Calculated properties

Formula, Case, Theory, Remark, Result
F–P bond scission of PF* to F* + P* over the Al termination of RuAl(100), -, harmonic transition-state theory on RPBE//rev-vdW-DF2, "no saddle, as the path falls straight to the products", "base-10 logarithm of the forward reaction rate constant in s⁻¹ at 200 °C 7.8; base-10 logarithm of the forward reaction rate constant in s⁻¹ at 300 °C 8.5; base-10 logarithm of the forward reaction rate constant in s⁻¹ at 400 °C 9.1; log₁₀(k_−1/s⁻¹), reverse step, per site with θ = 1 for each reacting adsorbate, T = 300 °C -9.8"
α-quartz SiO₂, "C incorporated on the O sublattice, charge 0, spin 1, about C1 symmetry, nucleus: O with 2 Si at 1.61 to 1.62 Å, 2.79 Å from the atom with the most spin", HSE, -, p-projected spin magnetization within the atom's PAW sphere 0.022 electrons
"bare Si(100), with buckled dimers (p(2×2))", "one impact of a neutral 50 eV Ar atom, incident at 75° from the normal, on a line that passes 0.90 Å from Si at the top and 1.96 Å from Si 0.7 Å below the top, slab at 0 K, depths below the host's highest atom, negative above it", r2SCAN molecular dynamics, "one trajectory, not a mean", PE gain (t = 26 fs) 0.25 eV; PE gain (t = 30.2 fs) 0.16 eV; PE gain (t = 51.2 fs) 1.51 eV; PE gain (t = 61.8 fs) 9.50 eV; PE gain (t = 69.6 fs) 4.51 eV; PE gain (t = 88.8 fs) 3.85 eV
InGaZnO₄ in the amorphous phase, "O atom (neighbours Ga at 1.84 Å (which has 3 O), Ga at 1.84 Å (4 O), In at 2.27 Å (5 O); 2.92 Å from the defect) at an O vacancy (charge +1; the missing O was bonded to 1 In, 2 Ga and 1 Zn; nearest metals Ga at 2.0 Å, In at 2.4 Å, Ga at 2.5 Å, Ga at 2.8 Å and Zn at 2.9 Å)", r²SCAN, not checked against measurements; a learned potential made the glass; it may ionize in a larger cell; this form is never the stable one in HSE06, Fermi contact coupling A_iso of ¹⁷O -60.6 MHz; smallest-magnitude principal value of the ¹⁷O hyperfine tensor -50.3 MHz; intermediate-magnitude principal component of the oxygen-17 hyperfine interaction -51.0 MHz; ¹⁷O hyperfine principal value (largest in magnitude) -80.4 MHz
rhombohedral AlF₃, C incorporated on the F sublattice, HSE, -, "zero-phonon transition energy for electron capture by the q = +1 defect 5.51 eV; Franck–Condon shift for electron capture at charge +1 2.56 eV; mean phonon energy ħω for electron capture at q = +1 76 meV; classical NMP barrier (e⁻ capture, initial charge state +1) 0.85 eV; emission peak energy for radiative electron capture in charge state +1 2.95 eV; emission linewidth at 300 K for electron capture by the +1 charge state 1.10 eV"
the gas-phase dissociative electron attachment e⁻ + Al(acac)2 → Al(acac) + acac⁻, acac: acetylacetonato, r2SCAN-D4//ωB97X-D3(BJ), not checked against measurements, 0 K thermochemical threshold energy 2.42 eV
"WF6 adsorbed on fluorinated bixbyite In2O3(111), with 3.4 bridging F per nm²", "coverage 0.56 per nm², reacted: split into WF5 (on In and O) and F (on In), 1 W-F bond opened", ωB97M-V//r2SCAN+rVV10, not checked against measurements; other products may be lower, "energy of reactive adsorption from the gas phase, negative for exothermic adsorption -2.21 eV"
clean (111) surface of copper, "trihydrido(trimethylamine)aluminium adsorbed, surface cell area 0.88 nm², p = 10 Pa", transition-state theory on rev-vdW-DF2//r2SCAN+rVV10, this method missed its lab check on desorption, "log₁₀ of the equilibrium fractional surface coverage of the undissociated molecule at 250 °C, reactions excluded -0.1"